Calculations on the (100) surface plane of ZnAg2Ca3 (space group Cmmm, #65) (12.8 Å thick) with v2-sregTM yield a vacuum work function of 3.0 eV.
With PET-OMAD-S (machine-learned potential), we obtain for a neutral N interstitial in ScCu4Al (space group F-43m) (24-atom cell, from the pure elements) an energy of formation of 0.1 eV.